When HfRb$_2$O$_3$ [Cmcm] is calculated with HSE06+D3, the calculated min. direct gap is 5.28 eV and the calculated density is 5.90 g/cm3.
We ran r2SCAN+rVV10 on wurtzite MgS and found that its calculated min. direct gap is 4.11 eV.